DFT results

With ensemble Monte Carlo (on r²SCAN's valleys corrected by HSE06), we obtain for CsSi3As3 (space group Pmn2_1) (bands: hse06, direction: fastest, kelvin: 300, field: 100, length: 50) (remark: with couplings borrowed from higher states) a peak drift velocity v_p of electrons of 0.95 10⁷ cm/s, an E-field to attain 90% of max. electron velocity of 41 kV/cm, a relative decrease in electron velocity between the peak-velocity field and twice that field of 8 %, an electron drift velocity under an applied field of 100 kV/cm of 0.93 10⁷ cm/s, an average energy per electron in an electric field of 100 kV/cm of 0.170 eV and an average electron transit velocity for the first 50 nm traveled in a 100 kV/cm field of 1.13 10⁷ cm/s.
Calculations on Cu2In4Se7 (space group C2) (bands: hse06, direction: fastest, kelvin: 300, field: 20, length: 50) with ensemble Monte Carlo (on r²SCAN's valleys corrected by HSE06) yield a peak drift velocity v_p of electrons of 1.72 10⁷ cm/s, an E-field to attain 90% of max. electron velocity of 8.7 kV/cm, an electron peak-velocity field of 12 kV/cm, a relative decrease in electron velocity between the peak-velocity field and twice that field of 30 %, an electron drift velocity under an applied field of 20 kV/cm of 1.36 10⁷ cm/s and an average energy per electron in an electric field of 20 kV/cm of 0.580 eV.
Calculations on inverse spinel magnesium thioindate (space group Imma) (bands: hse06, direction: fastest, kelvin: 300, field: 100, length: 50) with ensemble Monte Carlo (on r²SCAN's valleys corrected by HSE06) yield a peak drift velocity v_p of electrons of 1.96 10⁷ cm/s, an E-field to attain 90% of max. electron velocity of 52 kV/cm, a relative decrease in electron velocity between the peak-velocity field and twice that field of 20 %, an electron drift velocity under an applied field of 100 kV/cm of 1.81 10⁷ cm/s, an average energy per electron in an electric field of 100 kV/cm of 0.503 eV and an average electron transit velocity for the first 50 nm traveled in a 100 kV/cm field of 2.39 10⁷ cm/s.
Calculations on Cd2Si3Se6S2 (space group P2) (bands: r2scan, direction: fastest, kelvin: 300, field: 100, length: 50) with Monte Carlo on r²SCAN's valleys yield a peak drift velocity v_p of electrons of 1.04 10⁷ cm/s, an E-field to attain 90% of max. electron velocity of 100 kV/cm, an electron peak-velocity field of 160 kV/cm, a relative decrease in electron velocity between the peak-velocity field and twice that field of 21 %, an electron drift velocity under an applied field of 100 kV/cm of 0.94 10⁷ cm/s and an average energy per electron in an electric field of 100 kV/cm of 0.100 eV.
With ensemble Monte Carlo (on r²SCAN's valleys corrected by HSE06, with an input set by hand), we obtain for ordered In0.5Al0.5P (space group P-4m2) (bands: hse06, direction: fastest, kelvin: 300, field: 100, length: 50, mass: 0.22) (remark: with an input chosen by hand) a peak drift velocity v_p of electrons of 1.44 10⁷ cm/s, an E-field to attain 90% of max. electron velocity of 51 kV/cm, a relative decrease in electron velocity between the peak-velocity field and twice that field of 17 %, an electron drift velocity under an applied field of 100 kV/cm of 1.41 10⁷ cm/s, an average energy per electron in an electric field of 100 kV/cm of 0.243 eV and an average electron transit velocity for the first 50 nm traveled in a 100 kV/cm field of 1.65 10⁷ cm/s.
Calculations on In2LiAsS2 (space group I-4m2) (bands: hse06, direction: fastest, kelvin: 300, field: 100, length: 50, mass: 0.085, alpha: 1.36) with ensemble Monte Carlo (on r²SCAN's valleys corrected by HSE06, with an input set by hand) (remark: with an input chosen by hand) yield a peak drift velocity v_p of electrons of 2.41 10⁷ cm/s, an E-field to attain 90% of max. electron velocity of 22 kV/cm, an electron peak-velocity field of 30 kV/cm, a relative decrease in electron velocity between the peak-velocity field and twice that field of 34 %, an electron drift velocity under an applied field of 100 kV/cm of 1.10 10⁷ cm/s and an average energy per electron in an electric field of 100 kV/cm of 0.870 eV.
With ensemble Monte Carlo (on r²SCAN's valleys corrected by HSE06), we obtain for Be2SiSe4 (space group I-42m) (bands: hse06, direction: fastest, kelvin: 300, field: 100, length: 50) a peak drift velocity v_p of electrons of 1.05 10⁷ cm/s, an E-field to attain 90% of max. electron velocity of 140 kV/cm, a relative decrease in electron velocity between the peak-velocity field and twice that field of 16 %, an electron drift velocity under an applied field of 100 kV/cm of 0.83 10⁷ cm/s, an average energy per electron in an electric field of 100 kV/cm of 0.069 eV and an average electron transit velocity for the first 50 nm traveled in a 100 kV/cm field of 0.79 10⁷ cm/s.
With ensemble Monte Carlo (on r²SCAN's valleys corrected by HSE06, with an input set by hand), we obtain for Li2MgSe2 (space group R3m) (bands: hse06, direction: fastest, kelvin: 300, field: 100, length: 50, deformation: 0.5) (remark: with an input chosen by hand, still rising where the simulation ends) a peak drift velocity v_p of electrons of 1.04 10⁷ cm/s.
Calculations on InHgAgS3 (space group C222_1) (bands: hse06, direction: fastest, kelvin: 300, field: 100, length: 50, alpha: 1.27) with ensemble Monte Carlo (on r²SCAN's valleys corrected by HSE06, with an input set by hand) (remark: with an input chosen by hand) yield a peak drift velocity v_p of electrons of 1.97 10⁷ cm/s, an E-field to attain 90% of max. electron velocity of 23 kV/cm, an electron peak-velocity field of 31 kV/cm, an average electron transit velocity for the first 50 nm traveled in a 100 kV/cm field of 3.54 10⁷ cm/s and a Monte Carlo electron mobility along the field of 850 cm² V⁻¹ s⁻¹.
Calculations on gallium monoselenide (GaSe) (space group Pnnm) (bands: hse06, direction: fastest, kelvin: 300, field: 100, length: 50) with ensemble Monte Carlo (on r²SCAN's valleys corrected by HSE06) (remark: with couplings borrowed from higher states) yield a peak drift velocity v_p of electrons of 0.59 10⁷ cm/s, an E-field to attain 90% of max. electron velocity of 46 kV/cm, a relative decrease in electron velocity between the peak-velocity field and twice that field of 10 %, an electron drift velocity under an applied field of 100 kV/cm of 0.58 10⁷ cm/s, an average energy per electron in an electric field of 100 kV/cm of 0.131 eV and an average electron transit velocity for the first 50 nm traveled in a 100 kV/cm field of 0.64 10⁷ cm/s.
With ensemble Monte Carlo (on r²SCAN's valleys corrected by HSE06), we obtain for ordered ZnSe0.25S0.75 (space group P6_3mc) (bands: hse06, direction: fastest, kelvin: 300, field: 100, length: 50) a peak drift velocity v_p of electrons of 1.88 10⁷ cm/s, an E-field to attain 90% of max. electron velocity of 43 kV/cm, an electron peak-velocity field of 56 kV/cm, a relative decrease in electron velocity between the peak-velocity field and twice that field of 36 %, an electron drift velocity under an applied field of 100 kV/cm of 1.32 10⁷ cm/s and an average energy per electron in an electric field of 100 kV/cm of 0.787 eV.
Calculations on ZnYLiAs2 (space group P3m1) (bands: hse06, direction: fastest, kelvin: 300, field: 100, length: 50) with ensemble Monte Carlo (on r²SCAN's valleys corrected by HSE06) yield a peak drift velocity v_p of electrons of 0.76 10⁷ cm/s, an E-field to attain 90% of max. electron velocity of 87 kV/cm, an electron drift velocity under an applied field of 100 kV/cm of 0.73 10⁷ cm/s, an average energy per electron in an electric field of 100 kV/cm of 0.126 eV, an average electron transit velocity for the first 50 nm traveled in a 100 kV/cm field of 0.75 10⁷ cm/s and a Monte Carlo electron mobility along the field of 120 cm² V⁻¹ s⁻¹.
Calculations on KSi3As3 (space group Cmc2_1) (bands: hse06, direction: fastest, kelvin: 300, field: 100, length: 50) with ensemble Monte Carlo (on r²SCAN's valleys corrected by HSE06) (remark: still rising where the simulation ends) yield a peak drift velocity v_p of electrons of 0.76 10⁷ cm/s.
Calculations on AlInBeS4 (space group I-4) (bands: hse06, direction: fastest, kelvin: 300, field: 100, length: 50) with ensemble Monte Carlo (on r²SCAN's valleys corrected by HSE06) yield a peak drift velocity v_p of electrons of 1.08 10⁷ cm/s, an E-field to attain 90% of max. electron velocity of 71 kV/cm, a relative decrease in electron velocity between the peak-velocity field and twice that field of 19 %, an electron drift velocity under an applied field of 100 kV/cm of 1.07 10⁷ cm/s, an average energy per electron in an electric field of 100 kV/cm of 0.096 eV and an average electron transit velocity for the first 50 nm traveled in a 100 kV/cm field of 1.06 10⁷ cm/s.
With ensemble Monte Carlo (on r²SCAN's valleys corrected by HSE06), we obtain for Cd2YLiTe4 (space group P3m1) (bands: hse06, direction: fastest, kelvin: 300, field: 100, length: 50) (remark: still rising where the simulation ends) a peak drift velocity v_p of electrons of 0.65 10⁷ cm/s.
Calculations on In6AsP5 (space group P31m) (bands: hse06, direction: fastest, kelvin: 300, field: 100, length: 50) with ensemble Monte Carlo (on r²SCAN's valleys corrected by HSE06) yield a peak drift velocity v_p of electrons of 2.51 10⁷ cm/s, an E-field to attain 90% of max. electron velocity of 7.2 kV/cm, an electron peak-velocity field of 9.9 kV/cm, a relative decrease in electron velocity between the peak-velocity field and twice that field of 36 %, an electron drift velocity under an applied field of 100 kV/cm of 0.75 10⁷ cm/s and an average energy per electron in an electric field of 100 kV/cm of 0.867 eV.